First-principles data

1. Ni₅PtFeMn (P4/mmm, No. 123), under biaxial strain of -2% in the (100) plane: PBEsol cell parameter along the c axis 6.961 Å, crystal density 11.09 g cm⁻³, mean NN distance 2.456 Å, shortest bond length from Mn to its first coordination sphere 2.446 Å, maximum distance from Mn to its first-shell neighbors 2.540 Å, lattice strain Δd/d0 of the (100) planes 2.224 %